Ru2Pd3Pt3 [C222]
functional: r2SCAN meta-GGA
reflectance at 589 nm: 76.47 %
refractive index at 589 nm: 2.633
extinction coefficient at 589 nm: 5.617
refractive index at 193 nm: 0.913
extinction coefficient at 193 nm: 1.698

Zr4MoN3 [P63/mmc]
functional: GGA-PBEsol
energy of formation: -1.36 eV per atom

HfZr2S3Se3 [Cm], +0.8% (001) biaxial strain
functional: rev-vdW-DF2
volume: 24.0 Å³ per atom

tetragonal CHN
functional: r²SCAN+D4
remark: doubtful
hole mass (harmonic mean over directions): 2.674 m_e